Calculated properties

1. methylated a-SiO2 representing SiOCH, with surface densities of 2.8 nm⁻² for Si-CH3 and 1.4 nm⁻² for OH, reaction PhSH → SPh* + H* (by S-H scission, opening one of the surface's Si-O bonds; PhSH = benzenethiol), 1.45 nm² periodic slab, gas held at 10 Pa: transition-state theory on ωB97M-V//r²SCAN+rVV10 (remark: r2SCAN+rVV10 missed its lab check on sticking probabilities; one patch of a glass that a learned potential made; the saddle may be that of another motion; the slab may have a lower form; with estimated vibrations) log10 of the site-normalised net rate (s⁻¹) at 150 °C, parallel reactions not considered -18.4, log10 of the site-normalised net rate (s⁻¹) at 250 °C, parallel reactions not considered -15.1, log10 of the site-normalised net rate (s⁻¹) at 350 °C, parallel reactions not considered -12.8, log10 of the site-normalised net rate (s⁻¹) at 450 °C, parallel reactions not considered -11.2
2. bare Cu(111) surface, reaction SiMe2(C2H4CF3)(NMe2) → SiMe2(C2H4CF3)* + NMe2* (SiMe2(C2H4CF3)(NMe2) = (dimethylamino)dimethyl(3,3,3-trifluoropropyl)silane), 0.88 nm² periodic slab, gas held at 10 Pa: transition-state theory on rev-vdW-DF2//r²SCAN+rVV10 (remark: this method missed its lab check on sticking probabilities; crowded by its periodic images; the product can fall back, so it assumes a further step that takes 1 s; with estimated vibrations) log10 of the site-normalised net rate (s⁻¹) at 150 °C, parallel reactions not considered -13.8, log10 of the site-normalised net rate (s⁻¹) at 250 °C, parallel reactions not considered -13.3, log10 of the site-normalised net rate (s⁻¹) at 350 °C, parallel reactions not considered -13.6, log10 of the site-normalised net rate (s⁻¹) at 450 °C, parallel reactions not considered -13.8
3. bare Ru(0001) surface, reaction [C4H10O3P]H* + MoO2Cl2 → [C4H10O3P]MoOCl2(OH)* at a full inhibitor layer of butylphosphonic acid (bound by BuPO3H2 → PC4H10O3* + ½ H2; 5.7 per nm²), 1.57 nm² periodic slab, gas held at 10 Pa: transition-state theory on optB88-vdW//r²SCAN+rVV10 (remark: not checked against measurements; a chelated product may be lower; a product has no bond to the surface, and might desorb; an inhibitor lifts off the surface, over an unknown barrier; an unconfirmed saddle; its electronic state is in doubt; the adsorbed precursor is ionized, so this holds only at about one per cell; the product can fall back, so it assumes a further step that takes 1 s; the reference layer relaxed to a lower form; with estimated vibrations) log10 of the site-normalised net rate (s⁻¹) at 250 °C, parallel reactions not considered -13.5, log10 of the site-normalised net rate (s⁻¹) at 400 °C, parallel reactions not considered -13.5, log10 of the site-normalised net rate (s⁻¹) at 550 °C, parallel reactions not considered -13.5
4. bare W(110) surface, reaction MoO2(acac)2 → C10H13MoO6* + H* (by C-H scission; MoO2(acac)2 = bis(acetylacetonato)dioxomolybdenum), 1.48 nm² periodic slab, gas held at 10 Pa: transition-state theory on r²SCAN+rVV10 (remark: this method missed its lab check on sticking probabilities; other bonds change too; the adsorbed molecule has a nearly broken bond) log10 of the site-normalised net rate (s⁻¹) at 150 °C, parallel reactions not considered 4.2, log10 of the site-normalised net rate (s⁻¹) at 250 °C, parallel reactions not considered 4.1, log10 of the site-normalised net rate (s⁻¹) at 350 °C, parallel reactions not considered 4.1, log10 of the site-normalised net rate (s⁻¹) at 450 °C, parallel reactions not considered 4.0
5. amorphous Si3N4 with 4.3×10¹⁴ cm⁻² NH2 and 4.3×10¹⁴ cm⁻² NH, reaction phenol → OPh* + H* (by O-H scission, opening one of the surface's Si-N bonds), 1.16 nm² periodic slab, gas held at 10 Pa: transition-state theory on ωB97M-V//r²SCAN+rVV10 (remark: r2SCAN+rVV10 missed its lab check on sticking probabilities; its edge-sharing tetrahedra may be unusually reactive; one patch of a glass that a learned potential made; the product can fall back, so it assumes a further step that takes 1 s; the slab has a lower form) log10 of the site-normalised net rate (s⁻¹) at 150 °C, parallel reactions not considered -3.8, log10 of the site-normalised net rate (s⁻¹) at 250 °C, parallel reactions not considered -3.3, log10 of the site-normalised net rate (s⁻¹) at 350 °C, parallel reactions not considered -3.0, log10 of the site-normalised net rate (s⁻¹) at 450 °C, parallel reactions not considered -3.8
6. non-crystalline HfO2 with 6.7 surface OH groups per square nanometer, reaction HfCl4 → HfCl3* + Cl* at a full inhibitor layer of ethanol (bound by EtOH + OH* → C2H5O* + H2O; 5.9 per nm²), less one molecule per cell,, 1.19 nm² periodic slab, gas held at 10 Pa: transition-state theory on ωB97M-V//r²SCAN+rVV10 (remark: not checked against measurements; one patch of a glass that a learned potential made; the product can fall back, so it assumes a further step that takes 1 s; the top may be a constrained point on the way into the layer; with estimated vibrations) log10 of the site-normalised net rate (s⁻¹) at 150 °C, parallel reactions not considered 1.9, log10 of the site-normalised net rate (s⁻¹) at 250 °C, parallel reactions not considered -1.1, log10 of the site-normalised net rate (s⁻¹) at 350 °C, parallel reactions not considered -3.1
7. pristine amorphous Al2O3, reaction SiMe3(NMe2) → SiMe3* + NMe2* (SiMe3(NMe2) = (dimethylamino)trimethylsilane), 1.11 nm² periodic slab, gas held at 10 Pa: transition-state theory on HSE06-D3(BJ)//r²SCAN+rVV10 (remark: r2SCAN+rVV10 missed its lab check on sticking probabilities; one patch of a glass that a learned potential made; the product can fall back, so it assumes a further step that takes 1 s) log10 of the site-normalised net rate (s⁻¹) at 150 °C, parallel reactions not considered 4.3, log10 of the site-normalised net rate (s⁻¹) at 250 °C, parallel reactions not considered 4.1, log10 of the site-normalised net rate (s⁻¹) at 350 °C, parallel reactions not considered 3.6, log10 of the site-normalised net rate (s⁻¹) at 450 °C, parallel reactions not considered 1.5
8. TiN (100), bare, reaction SiMe3(NEt2) → C7H18NSi* + H* (by C-H scission, with the H going to the surface's N; SiMe3(NEt2) = (diethylamino)trimethylsilane), 1.16 nm² periodic slab, gas held at 10 Pa: transition-state theory on rev-vdW-DF2//r²SCAN+rVV10 (remark: this method missed its lab check on sticking probabilities; the product can fall back, so it assumes a further step that takes 1 s; with estimated vibrations) log10 of the site-normalised net rate (s⁻¹) at 150 °C, parallel reactions not considered -17.2, log10 of the site-normalised net rate (s⁻¹) at 250 °C, parallel reactions not considered -16.7, log10 of the site-normalised net rate (s⁻¹) at 350 °C, parallel reactions not considered -16.3, log10 of the site-normalised net rate (s⁻¹) at 450 °C, parallel reactions not considered -16.1
9. AlN(0001) surface terminated by NH2 on three quarters of the top Al and by NH3 on the remaining quarter, reaction N-H* + HfCp(OMe)3 → N-Hf(OMe)3* + CpH (HfCp(OMe)3 = (cyclopentadienyl)trimethoxohafnium), 1.00 nm² periodic slab, gas held at 10 Pa: transition-state theory on rev-vdW-DF2//r²SCAN+rVV10 (remark: this method missed its lab check on sticking probabilities; a lower path may exist; the polar slab has an unscreened field; with estimated vibrations) log10 of the site-normalised net rate (s⁻¹) at 150 °C, parallel reactions not considered -19.3, log10 of the site-normalised net rate (s⁻¹) at 250 °C, parallel reactions not considered -16.6, log10 of the site-normalised net rate (s⁻¹) at 350 °C, parallel reactions not considered -14.8, log10 of the site-normalised net rate (s⁻¹) at 450 °C, parallel reactions not considered -13.5
10. amorphous TiO2 with 4.1 OH per nm², reaction [C2H5O]* + MoO2Cl2 → Cl* + [C2H5O]MoO2Cl at a full inhibitor layer of ethanol (bound by EtOH + OH* → C2H5O* + H2O; 4.1 per nm²), less one molecule per cell,, 1.46 nm² cell, gas at 10 Pa: transition-state theory on rev-vdW-DF2//r²SCAN+rVV10 (remark: not checked against measurements; in the adsorbed product the ligand only bridges to the surface; no saddle was found; one patch of a glass that a learned potential made; the products lie above the transition state; with estimated vibrations) log10 of the site-normalised net rate (s⁻¹) at 250 °C, parallel reactions not considered 4.2, log10 of the site-normalised net rate (s⁻¹) at 400 °C, parallel reactions not considered 4.1, log10 of the site-normalised net rate (s⁻¹) at 550 °C, parallel reactions not considered 4.1